DFT results

crystal  symmetry  functional  shear modulus [GPa]  Young's modulus [GPa]  lab value
V2O3  P2_1/c, #14  r2SCAN+U  99  259  V2O3 (α-Al2O3 type (trigonal), R-3c): shear modulus 80.18 GPa (single crystal, 273 K, Hill average, ultrasonic pulse)
Co7TaO12  P1, #1  r2SCAN+U  78  207  -
Li3PO4  I-42m, #121  r2SCAN  48  119  -
ZnGaON  Pmc2_1, #26  r2SCAN  66  175  -